DFT results

r2SCAN meta-GGA predicts that an O atom (bonded to 2 In and 2 Ga; 3.36 Å from the defect) at an O vacancy holding one H (charge +1; as H on metal; the missing O was bonded to 2 In and 2 Ga; nearest metals Ga at 1.8 Å, Ga at 2.0 Å, In at 2.3 Å, In at 2.4 Å and Ga at 3.4 Å) in amorphous In-Ga-Zn-O (In:Ga:Zn = 4:1:1) (remark: not checked against measurements; a learned potential made the glass; without the cell's charged background, about 0.2 eV higher per unit of positive charge; with the core hole its sign may differ) has a ΔE<sub>B</sub>(O 1s, initial state) with respect to the pristine-film O average of 0.20 eV and an O 1s binding energy shift in the initial-state approximation, relative to the same atom without the defect of 0.13 eV. r2SCAN meta-GGA predicts that a Ge dangling bond (backed by two Si and one Ge) near the interface of SiO2 on relaxed Si0.5Ge0.5(001) (0.9 Å into the Si0.5Ge0.5 from interface 1, total charge 0, reaction: Ge• + HF → Ge-F + H) (remark: one path at one site in one model; the released atom ends up bonded, not free; not checked against measurements) has an E<sub>a</sub> (forward) of 1.21 eV. HSE06 + transition-state theory with r2SCAN prefactors gives O-vacancy defect in a-In-Ga-Zn-O of metal composition In:Ga:Zn = 2:3:1 (atomic) (model 2 (174 atoms/cell)) (remark: a learned potential made the glass; not checked against measurements; corrected for the glass's own relaxation) an activation energy for defect diffusion (charge +2, 100–400 °C) of 1.84 eV and a common logarithm of the pre-exponential diffusion constant D₀ in cm² s⁻¹, charge state +2, 100 to 400 °C of -1.8. ωB97M-V/C-PCM//B3LYP-D4 with no outer waters gives C<sub>5</sub>HF<sub>6</sub>O<sub>2</sub>⁻ binding to [Ga(H<sub>2</sub>O)<sub>6</sub>]³⁺ in water to give [Ga(C<sub>5</sub>HF<sub>6</sub>O<sub>2</sub>)(H<sub>2</sub>O)<sub>4</sub>]²⁺ with release of 2 H<sub>2</sub>O (ligand, in any protonation state: hexafluoroacetylacetonate) (remark: the same calculation in ωB97M-V/SMD missed its lab check) a binding constant expressed as log10 K at 25 °C of 15.3. B3LYP-D4/C-PCM predicts that the second activated complex formed as water breaks the In–Sb bond of InCl<sub>2</sub>(H<sub>2</sub>O)-SbH<sub>2</sub> (a cluster mimicking InSb) in an aqueous medium (3 further explicit waters, in pure water, hydrolysis; at this point: In-Sb breaks) has an internuclear distance of the scissile In–Sb bond to the leaving group of 3.494 angstrom and an imaginary frequency magnitude of 30 cm-1. rev-vdW-DF2//r2SCAN+rVV10 gives the ligand transfer O* + SF4 → O-SF3* + F*, which hands F to a top W atom (originally bonded to 5 O) on WO<sub>3</sub>(001) (monoclinic phase, bare surface) (in-plane supercell area: 1.08 nm2) (remark: not checked against measurements) an adsorption energy before reaction (negative if bound) of -0.76 eV, a reaction energy referenced to the separated reactants of -0.16 eV and an energy of reaction at the most stable site found, referenced to the separated reactants of -0.22 eV. r2SCAN+rVV10 gives the reaction Cl(g) + H* → HCl(g) (abstraction by a radical) at a surface Si atom that is rebonded to a step on H-terminated Si(001)-(2×1) with rebonded SB steps (4.73 nm² simulation cell) (remark: not checked against measurements; an electron probably moves on adsorption; the surface has already gained unpaired spins) an adsorption energy before reaction (negative if bound) of -1.89 eV. PBEsol + Landauer transport predicts that the asymmetric 46.4° grain boundary (12 -11 5)/(16 -3 -5) (Σ29) in fcc Rh (remark: the same calculation in r2SCAN missed its lab check) has an area-normalized resistance of 0.426 fΩ m², a mean electron reflectance with the (12 -11 5) grain as the incident side of 48.5 %, a mean electron reflectance with the (16 -3 -5) grain as the incident side of 50.6 % and an area-normalised Landauer conductance, G/A of 1.163 ×10¹⁵ S/m². r2SCAN with half a core hole gives the mean spectrum of 8 random O atoms in amorphous In-Ga-Zn-O (In:Ga:Zn = 1:3:6) (pristine, quenched model 3, 1 eV broadening, energies calibrated against the measured ZnO peak) (remark: such values missed their lab check; a learned potential made the glass) an oxygen K-edge XAS onset (0.25 Mb cross-section threshold) of 532.28 eV, an E<sub>centroid</sub> (O K-edge XAS, 528–548 eV) of 539.00 eV, an energy of the 1st of 2 peaks in the oxygen K-edge X-ray absorption spectrum of 535.1 eV and an O K-edge absorption peak energy (2nd of 2 peaks) of 537.7 eV. LAK on r2SCAN geometries predicts that an O atom (bonded to 1 In and 3 Zn; 3.92 Å from the defect) at an O vacancy holding one H (charge -1; as H on metal; the missing O was bonded to 2 In and 2 Zn; nearest metals Zn at 1.9 Å, In at 1.9 Å, Zn at 2.3 Å, In at 2.6 Å and Zn at 3.7 Å) in amorphous In-Ga-Zn-O (In:Ga:Zn = 2:1:3) (remark: such values missed their lab check; a learned potential made the glass; it may ionize in a larger cell; metals trap two of the electrons, and in HSE06 such forms are almost never as stable as charge +1) has a ¹⁷O C_Q of -1.90 MHz. PBE0-D3(BJ)//ωB97X-D3(BJ) predicts that gaseous RhCl2 (name: rhodium dichloride) (remark: not checked against measurements; a ground state's spin is unsure) has an IP_ad of 10.00 eV. PBEsol on r2SCAN+rVV10 geometries gives Fe in place of Ti paired with a vacancy of O at the head-to-tail 90° domain wall on (101) in tetragonal PbTiO3 (charge +1, defect at (0.5, 0.5, 0.5) and (0, 0.5, 0.5) of the non-polar parent's cell, one defect per 89 Å² of wall) (remark: not checked against measurements; a lower bound) a domain-wall motion barrier without the defect, for the same wall area of 0.047 eV. PBE0-D3(BJ) gives the gas-phase reaction AlMe(OMe)2 → Al(OMe)2 + Me (remark: not checked against measurements) a bond dissociation enthalpy at 298 K of 340.3 kJ/mol and a ΔrS(298 K, 1 bar) of 150 J/(mol K). r2SCAN meta-GGA predicts that an H atom (neighbours In at 1.89 Å (which has 5 O), In at 2.04 Å (5 O); nearest O at 2.42 and 2.49 Å) at interstitial H (charge -1; as H on metal; nearest metals In at 1.9 Å, In at 2.0 Å, Ga at 2.7 Å, Ga at 2.8 Å and Zn at 3.0 Å) in InGaZnO<sub>4</sub> (amorphous, quench rate = 3 K/ps) (remark: such values missed their lab check, which had only other elements; a learned potential made the glass; usually not the lowest form at this charge) has a ²H C_Q of 0.035 MHz and an asymmetry parameter η of the electric field gradient tensor of 0.67. optB86b-vdW gives single-layer MoSe<sub>2</sub> stacked on polar single-layer Ga<sub>2</sub>Se<sub>3</sub> with the α-In<sub>2</sub>Se<sub>3</sub> structure (2×2/√3×√3 stacking, 30° rotation, mismatch taken up by the polar layer, its dipole and fourfold-coordinated side facing MoSe<sub>2</sub>) (remark: not checked against measurements) an E<sub>VBM</sub>(MoSe<sub>2</sub>) − E<sub>VBM</sub>(polar layer) of -0.398 eV and a MoSe<sub>2</sub> VBM with respect to the vacuum level below the polar layer of -6.536 eV. a mean-field microkinetic model on r2SCAN+rVV10//rev-vdW-DF2 (worse than guessing on published processes) predicts that thermal ALD of RuAl on Al-terminated RuAl(100) from Ru(acac)2(CO)2, then Al(C2H5)3 (doses: 10 Pa for 2 s then 100 Pa for 10 s, with 5 s purges, acac: acetylacetonate) (remark: this model missed its lab check; the model has no sink for the precursor's carbon, so any that stays limits growth; no growth of RuAl, with solid Al2O3 favoured; that may be false, as this functional puts deposition too far uphill; the co-reactant alone keeps depositing its own metal) has a net Al gain per ALD cycle at a substrate temperature of 300 °C of 0.00 atoms/nm² and a net Ru gain per ALD cycle at a substrate temperature of 300 °C of 0.00 atoms/nm².